First-principles data

At the DFT (r2SCAN) level, Fe2CoAl4 (I4/mmm) shows a largest atom-resolved magnetic moment of 1.85 Bohr magnetons, a saturation magnetisation μ_0M_s of 0.264 T and an abs(P(EF)) of 5 %.